First-principles data

## orthorhombic MoPt$_{2}$Si$_{3}$ [Pmc2$_{1}$]
MS0 results
density of states N(E) averaged over approximately E$_{F}$ ± 0.4 eV: 0.196 states/eV per atom